Calculated properties

Within hybrid DFT (HSE06), ordered CdSiAs1.5P0.5 [C2] (remark: doubtful: it includes the strain energy of another functional's geometry) is found to have an E_mix (ref. CdSiP2 and CdSiAs2, both I-42d) of 3.207 meV/atom.